DFT results

sanmartinite (zinc tungstate), (001) surface, 7.5 Å slab; PBEsol (remark: doubtful: it includes the strain energy of another functional's geometry); surface energy γ 1.33 J/m^2
C54-titanium disilicide, (001) surface, 10.6 Å slab; SevenNet-l3i5 (machine-learned potential); surface energy γ 1.65 J/m^2
CdSb (space group Pbca), (010) surface, 4.1 Å film; r2SCAN (remark: doubtful: it includes the strain energy of another functional's geometry); surface energy γ 0.32 J/m^2
PtCu5 (space group No. 164), (10-10) surface, 9.1 Å slab; MEAM (force field); surface energy γ 1.40 J/m^2